Simulation summary

| Formula | System | Method | Remark | ¹⁷O C_Q [MHz] | EFG asymmetry parameter η |
|---|---|---|---|---|---|
| InGaZnO4 with an amorphous structure | O atom (bonded to 2 In and 1 Ga; 3.55 Å from the defect) at an O vacancy holding one H (charge -1; as H on metal; the missing O was bonded to 2 In and 2 Zn; nearest metals In at 2.0 Å, Zn at 2.0 Å, In at 2.5 Å, Zn at 2.8 Å and Ga at 3.6 Å) | DFT-r2SCAN | such values missed their lab check; a learned potential made the glass; it may ionize in a larger cell; metals trap two of the electrons, and in HSE06 such forms are almost never as stable as charge +1 | 4.08 | 0.49 |